Task: estimate the PBEsol result for Ba2 Fe1 Mn1 O6 (P4/mmm, No. 123) (ε_biax = +3% in the (001) plane, all other strains zero) (remark: doubtful).
Answer: energy relative to the unstrained cell 22.58 meV/atom

Q: What does MACE-MPA-0 (machine-learned potential) give for Al3 Ga1 O6 (R3, No. 146) (ε_biax = -0.75% in the (0001) plane)?
A: The energy relative to the unstrained cell is 1.649 meV/atom and the mean in-plane stress, positive in tension is -3.938 GPa.

Q: What does PET-OMat-S+D3(BJ) (machine-learned potential) give for Cd1 Mg2 O3 (Immm, No. 71) (ε_biax = +1.5% in the (001) plane)?
A: The energy relative to the unstrained cell is 4.401 meV/atom and the mean in-plane stress, positive in tension is 4.235 GPa.

Task: estimate the PBE result for hexagonal-diamond germanium (ε_biax = -1% in the (0001) plane).
Answer: energy relative to the unstrained cell 2.455 meV/atom and mean in-plane stress, positive in tension -1.638 GPa